First-principles data

[r2SCAN meta-GGA] TaNiPd6 (space group I4/mmm): shear modulus = 78.5 GPa, E-modulus = 208 GPa, Poisson ratio (ν) = 0.33, calculated density = 12.5 g/cm³, bulk modulus = 199 GPa, universal anisotropic index = 0.49